First-principles data

Co₆Hf₂B (Fm3̄m) by vdW-DF2 -> net spin moment 0.30 Bohr magnetons per atom